the splitting of surface-bound SiF3I into surface-bound SiF2I and one fluorine adatom on the molybdenum/silicon-terminated (110) face of tetragonal MoSi2 was studied in RPBE//rev-vdW-DF2 (remark: only an estimate, as no saddle converged), where its Ea from the adsorbed reactant equals 0.82 eV and its ETS − E(gas-phase reactant) equals 0.78 eV.